Simulation summary

skutterudite BaRu$_{4}$Sb$_{12}$
functional: r²SCAN
E$_{form}$: -0.4 eV atom⁻¹

LiFe$_{3}$NiP$_{12}$ (R-3, no. 148)
functional: r²SCAN
remark: metallic, and in good metals electrons carry most of the heat
average sound velocity v$_{m}$: 5.61 km/s
highest acoustic velocity v$_{max}$ over all propagation directions: 8.45 km/s
slowest speed of sound in any crystal direction: 4.99 km/s
polycrystalline acoustic impedance: 36.1 MRayl
Cahill minimum thermal conductivity κ$_{min}$ at 300 K: 1.36 W m⁻¹ K⁻¹

VO(AsO$_{4}$) (C2/m, no. 12)
functional: r2SCAN+rVV10
theoretical E$_{g}$^dir: 2.52 eV

B$_{4}$P$_{4}$N$_{4}$Se$_{3}$ (Cm, no. 8)
functional: HSE06
theoretical E$_{g}$^dir: 3.09 eV

Fr$_{2}$NaAsI$_{6}$ (Fm-3m, no. 225)
functional: r²SCAN
ε$_{∞}$ (r2SCAN): 4.60

K$_{2}$RhP$_{2}$ (Cmcm, no. 63), spin-restricted
functional: r2SCAN+rVV10
crystallographic density D$_{x}$: 3.09 g/cm3
cohesive energy: 3.31 eV atom⁻¹
DOS at the Fermi level: 0.858 per eV per atom

Ta$_{3}$Sb$_{5}$O$_{16}$ (P1, no. 1)
functional: r²SCAN
net magnetic moment μ: 0.0 μ_B/atom

BaInSn3 (I4mm)
functional: a learned potential, harmonic, on a structure that the potential relaxed and DFT didn't
wavenumber of the lowest-lying q = 0 optical phonon computed with an ML potential (negative for an unstable mode): 45 cm-1
highest zone-centre mode wavenumber from an ML force field neglecting LO/TO splitting: 166 cm-1
lowest cell-doubling zone-boundary phonon frequency (MLIP, imaginary modes shown as negative): 22 cm-1
MLIP minimum phonon frequency ω$_{min}$ (negative if imaginary, otherwise 0): 0 cm-1
maximum phonon frequency (machine-learning potential): 171 cm-1
mean phonon frequency ⟨ω⟩ (MLIP): 87 cm-1

ordered Ba$_{0.25}$Ca$_{0.75}$Hg (P4/mmm, no. 123)
functional: phonons alone in r2SCAN, at 300 K
r2SCAN electron mean free path at 300 K: 7.2 nm

V2O5 (Pmc21)
functional: r2SCAN, for one domain at 0 K
magnitude of the longitudinal piezoelectric coefficient d$_{33}$ along c: 34.3 pC/N

Sr$_{2}$SiAs$_{2}$F$_{2}$ (P-4m2, no. 115)
functional: r2SCAN+rVV10
crystallographic density D$_{x}$: 4.63 g/cm3
energy relative to competing phases: 67 meV per atom
cohesive energy: 4.59 eV atom⁻¹

LaCd2SbO6 (P-1)
functional: r²SCAN
average volume per atom: 13 A^3/atom

2H-PbI$_{2}$ (P-3m1, no. 164), carriers: electrons
functional: PBEsol, with HSE06's band energies
relative contribution of acoustic phonons to the electron resistivity: 0.0 %
DOS effective mass m*$_{d}$ of electrons with HSE06 band energies: 0.46 m_0

marcasite-type RuTe2 (Pnnm), temperature: 300
functional: r²SCAN
four-phonon (4ph) share of scattering among the phonons responsible for heat transport at 300 K from the Peierls–Boltzmann equation in r2SCAN: 4 %
mean free path above which phonons carry half of the heat at 300 K (Boltzmann transport, r²SCAN): 72.2 nm

La3BiO6 (P-3m1)
functional: HSE06
ε$_{inf}$: 4.80
minimum optical phonon frequency at q = 0: 30 cm-1
top of the phonon spectrum at Γ with the LO–TO correction applied: 548 cm-1

PbBi$_{2}$O$_{4}$ (C2/c, no. 15)
functional: PBE
crystallographic density D$_{x}$: 7.92 g/cm3
energy relative to competing phases: 12 meV per atom
cohesive energy: 4.08 eV atom⁻¹

CsSnP (P3m1, no. 156), gap: HSE06, wavelength: 589, thickness: 500
functional: r2SCAN with independent particles and HSE06's gap, where absorption reaches 1 per μm
photon energy at α = 1 × 10⁴ cm⁻¹: 1.14 eV

hexagonal ZnS
functional: r2SCAN, of the electrons alone
refr. index: 2.319
refractive index anisotropy (Δn): 0.023
measured: ZnS (phase not stated): refractive index = 2.36 (at 600 nm); ZnS (wurtzite, P63mc): size of the birefringence = 0.004 (single crystal, at 1400 nm)

Rb$_{3}$OCl (Cmcm, no. 63)
functional: HSE06
theoretical bandgap: 2.1 eV

ScAl$_{2}$Si$_{2}$ (P-3m1, no. 164)
functional: PBEsol
E$_{form}$: -0.3 eV atom⁻¹

AlF3 (Fd-3m)
functional: r²SCAN
ε$_{inf}$: 1.69

SrZn$_{2}$As$_{2}$ (P-3m1, no. 164)
functional: r²SCAN
remark: without LO-TO splitting
highest-frequency Γ mode without LO–TO splitting: 193 cm-1

Pb$_{3}$TeSe$_{2}$ (P-3m1, no. 164)
functional: r2SCAN+rVV10
net magnetic moment μ: 0.0 μ_B/atom

CdIn2Se4 (I-42m)
functional: a calculation of effective masses (r2SCAN on HSE06's structure, without spin-orbit coupling)
mean hole effective mass m$_{h}$*: 0.72 m_0
electron DOS mass: 0.15 m_0
electron effective mass in the lightest direction: 0.15 m_0
largest principal value of the conduction-band effective mass tensor: 0.17 m_0
energy separation to the next conduction band at the CBM: 1.88 eV
hole DOS mass: 1.92 m_0
measured: CdIn2Se4 (phase not stated): electron mass = 0.15 m_e (approximate, nearly independent of composition across the CdIn2Se4-CdIn2Te4 alloys, thermoelectric power)

Sr$_{2}$MgWO$_{6}$ (I4/m, no. 87)
functional: r²SCAN
ε$_{inf}$: 4.05
minimum optical phonon frequency at q = 0: 25 cm-1
top of the phonon spectrum at Γ with the LO–TO correction applied: 853 cm-1
mean infrared-active phonon frequency: 179 cm-1

RbY(SeO$_{3}$)$_{2}$ (Pnma, no. 62)
functional: r²SCAN
crystallographic density D$_{x}$: 4.03 g/cm3
energy relative to competing phases: -35 meV per atom
cohesive energy: 4.63 eV atom⁻¹

Ba$_{2}$SbO$_{4}$ (C2/m, no. 12)
functional: r²SCAN
theoretical E$_{g}$^dir: 1.72 eV

Ac2O2Te (Amm2)
functional: r2SCAN+rVV10
average volume per atom: 26 A^3/atom

KBiCo$_{2}$O$_{6}$ (P312, no. 149)
functional: r2SCAN+rVV10
E$_{form}$: -1.4 eV atom⁻¹

NaCu$_{2}$S$_{2}$ (P-3m1, no. 164)
functional: r2SCAN+rVV10, for the best-conducting or the mean polarisation
ħω_p of the lowest plasmon (most conductive polarisation or polarisation average): 1.65 eV

Na$_{2}$ZnBr$_{4}$ (Pmn2$_{1}$, no. 31)
functional: r2SCAN+rVV10
theoretical bandgap: 4.1 eV

SnS$_{2}$ (I-42d, no. 122)
functional: r2SCAN+rVV10
crystallographic density D$_{x}$: 3.74 g/cm3
energy relative to competing phases: 108 meV per atom
cohesive energy: 3.62 eV atom⁻¹
measured: SnS2 (P-3m1): cohesive energy = 3.49 eV per atom (heats of formation); SnS2 (hexagonal, P-3m1): density = 4.5 g/cm³